DFT results

Crystal & Theory & Remark & Highest phonon wavenumber at q = 0 (without LO–TO splitting) [cm^-1] \\
\hline
D023 Pd$_3$Mn & r2SCAN meta-GGA & without LO-TO splitting & 216 \\